## a-InGaZnO₄ (cooling rate 3 K/ps), O atom (neighbours Ga at 1.81 Å (which has 4 O), Ga at 1.84 Å (4 O), Zn at 1.92 Å (4 O)), defect-free, quenched sample 4
r2SCAN meta-GGA results
remark: not checked against measurements; a learned potential made the glass
O 1s binding energy shift without final-state effects, relative to the O average in the defect-free film: -0.18 eV